{"compound": "a-Al2O3 with an OH site density of 7.2 sites/nm²", "system": "reaction Mo(CO)6 → Mo(CO)5* + CO at a full inhibitor layer of bis(dimethylamino)dimethylsilane (bound by SiMe2(NMe2)2 + H* → SiC4H12N* + C2H7N; 1.8 per nm²), 1.11 nm² surface unit cell, gas-phase pressure of 10 Pa", "method": "transition-state theory on rev-vdW-DF2//r2SCAN+rVV10", "remark": "not checked against measurements; one patch of a glass that a learned potential made; the slab has a lower form; with estimated vibrations", "log10 of the net turnover frequency in s⁻¹ at 150 °C, neglecting competing reactions": -15.8, "log10 of the net turnover frequency in s⁻¹ at 250 °C, neglecting competing reactions": -13.0, "log10 of the net turnover frequency in s⁻¹ at 350 °C, neglecting competing reactions": -11.0}
{"compound": "bare (110) face of tungsten", "system": "reaction MoF6 → MoF5* + F* at a full inhibitor layer of bis(dimethylamino)dimethylsilane (bound by SiMe2(NMe2)2 → SiC4H12N* + C2H6N*; 1.3 per nm²), less one molecule per cell,, 1.48 nm² surface unit cell, gas-phase pressure of 10 Pa", "method": "transition-state theory on rev-vdW-DF2//r2SCAN+rVV10", "remark": "not checked against measurements; from a constrained structure, not a true saddle; with estimated vibrations", "log10 of the net turnover frequency in s⁻¹ at 250 °C, neglecting competing reactions": 4.2, "log10 of the net turnover frequency in s⁻¹ at 400 °C, neglecting competing reactions": 4.1, "log10 of the net turnover frequency in s⁻¹ at 550 °C, neglecting competing reactions": 4.1}
{"compound": "a-SiO2 with an OH site density of 4.1 sites/nm²", "system": "reaction [C5H13O2Si]* + Mo(CO)6 → [C5H13O2Si]Mo(CO)5* + CO at a full inhibitor layer of trimethoxy(propyl)silane (bound by Si(nPr)(OMe)3 + H* → SiC5H13O2* + CH4O; 2.8 per nm²), 1.45 nm² surface unit cell, gas-phase pressure of 10 Pa", "method": "transition-state theory on HSE06-D3(BJ)//r2SCAN+rVV10", "remark": "not checked against measurements; one patch of a glass that a learned potential made; the slab has a lower form; with estimated vibrations", "log10 of the net turnover frequency in s⁻¹ at 150 °C, neglecting competing reactions": -15.2, "log10 of the net turnover frequency in s⁻¹ at 250 °C, neglecting competing reactions": -12.3, "log10 of the net turnover frequency in s⁻¹ at 350 °C, neglecting competing reactions": -10.4}
{"compound": "amorphous WO3 with 4.1 OH per nm² (a model of tungsten's native oxide)", "system": "reaction O-H* + Hf(NMe2)4 → O-Hf(NMe2)3* + HNMe2 (Hf(NMe2)4 = tetrakis(dimethylamido)hafnium) at a full inhibitor layer of (dimethylamino)trimethylsilane (bound by SiMe3(NMe2) + H* → SiC3H9* + C2H7N; 2.7 per nm²), 1.46 nm² cell, gas at 10 Pa", "method": "transition-state theory on r2SCAN+rVV10", "remark": "not checked against measurements; a surface atom is drawn up, over an unknown barrier; from a constrained structure, not a true saddle; one patch of a glass that a learned potential made; the true top may be higher; with estimated vibrations", "log10 of the net turnover frequency in s⁻¹ at 150 °C, neglecting competing reactions": -38.0, "log10 of the net turnover frequency in s⁻¹ at 250 °C, neglecting competing reactions": -31.8, "log10 of the net turnover frequency in s⁻¹ at 350 °C, neglecting competing reactions": -27.5}
{"compound": "bare (0001) face of ruthenium", "system": "reaction Ru(tmm)(CO)3 → Ru(tmm)(CO)2* + CO* (Ru(tmm)(CO)3 = tricarbonyl(trimethylenemethane)ruthenium) at a full inhibitor layer of butylamine (bound by BuNH2 → C4H10N* + ½ H2; 2.5 per nm²), 1.57 nm² surface unit cell, gas-phase pressure of 10 Pa", "method": "transition-state theory on rev-vdW-DF2//r2SCAN+rVV10", "remark": "not checked against measurements; from a constrained structure, not a true saddle; the inhibitors move aside, over an unknown barrier; the rate leaves out the wait in a deeper state, so may be far too fast; the top may be a constrained point on the way into the layer; with estimated vibrations", "log10 of the net turnover frequency in s⁻¹ at 150 °C, neglecting competing reactions": -8.9, "log10 of the net turnover frequency in s⁻¹ at 250 °C, neglecting competing reactions": -7.4, "log10 of the net turnover frequency in s⁻¹ at 350 °C, neglecting competing reactions": -6.3}
{"compound": "a-HfO2 with an OH site density of 6.7 sites/nm²", "system": "reaction [C4H4N]* + Hf(NMe2)4 → NMe2* + [C4H4N]Hf(NMe2)3 (Hf(NMe2)4 = tetrakis(dimethylamido)hafnium) at a full inhibitor layer of pyrrole (bound by pyrrole + OH* → C4H4N* + H2O; 3.3 per nm²), 1.19 nm² surface unit cell, gas-phase pressure of 10 Pa", "method": "transition-state theory on rev-vdW-DF2//r2SCAN+rVV10", "remark": "not checked against measurements; from a constrained structure, not a true saddle; in the adsorbed product the ligand only bridges to the surface; one patch of a glass that a learned potential made; other bonds change too; the constraint may raise the top; with estimated vibrations", "log10 of the net turnover frequency in s⁻¹ at 150 °C, neglecting competing reactions": -17.4, "log10 of the net turnover frequency in s⁻¹ at 250 °C, neglecting competing reactions": -15.5, "log10 of the net turnover frequency in s⁻¹ at 350 °C, neglecting competing reactions": -14.2}
{"compound": "a-Ta2O5 with an OH site density of 4.7 sites/nm²", "system": "reaction [C6H6N]* + Ru(tmm)(CO)3 → [C6H6N]Ru(tmm)(CO)2* + CO (Ru(tmm)(CO)3 = tricarbonyl(trimethylenemethane)ruthenium) at a full inhibitor layer of aniline (bound by aniline + OH* → C6H6N* + H2O; 3.9 per nm²), less one molecule per cell,, 1.27 nm² surface unit cell, gas-phase pressure of 10 Pa", "method": "transition-state theory on HSE06-D3(BJ)//r2SCAN+rVV10", "remark": "not checked against measurements; from a constrained structure, not a true saddle; one patch of a glass that a learned potential made; the slab has a lower form; with estimated vibrations", "log10 of the net turnover frequency in s⁻¹ at 150 °C, neglecting competing reactions": -23.2, "log10 of the net turnover frequency in s⁻¹ at 250 °C, neglecting competing reactions": -19.0, "log10 of the net turnover frequency in s⁻¹ at 350 °C, neglecting competing reactions": -16.2}
{"compound": "amorphous Si3N4 with 4.3×10¹⁴ cm⁻² NH2 and 4.3×10¹⁴ cm⁻² NH", "system": "reaction N-[C2H6ClSi]* + HfCl4 → N-HfCl3* + [C2H6ClSi]Cl at a full inhibitor layer of dichlorodimethylsilane (bound by SiMe2Cl2 + H* → SiC2H6Cl* + HCl; 2.6 per nm²), less one molecule per cell,, 1.16 nm² surface unit cell, gas-phase pressure of 10 Pa", "method": "transition-state theory on r2SCAN+rVV10", "remark": "not checked against measurements; an unconfirmed saddle; its edge-sharing tetrahedra may be unusually reactive; one patch of a glass that a learned potential made; the slab has a lower form; with estimated vibrations", "log10 of the net turnover frequency in s⁻¹ at 150 °C, neglecting competing reactions": -28.9, "log10 of the net turnover frequency in s⁻¹ at 250 °C, neglecting competing reactions": -20.9, "log10 of the net turnover frequency in s⁻¹ at 350 °C, neglecting competing reactions": -16.6}